{"formula": "Hg0.375Zn0.625S0.25Te0.75–MgS heterointerface, (001) orientation, at the in-plane lattice constant of ZnSe0.55Te0.45", "xc": "HSE06 + SOC", "conduction band lineup (second layer measured from the first layer) [eV]": 1.01, "valence band lineup (first layer measured from the second layer) [eV]": 2.49, "calculated Eg(first layer) [eV]": 0.814, "calculated Eg(second layer) [eV]": 4.32}